At the DFT (r2SCAN) level, a (11-20)-oriented trigonal GaAl2N2P surface [P3m1, No. 156] (10.0 Å thick film) shows an average nearest-neighbour interatomic distance of 1.947 Å, a film thickness measured between the outermost atomic centers of 9.822 Å and a shortest interatomic distance d_min of 1.819 Å.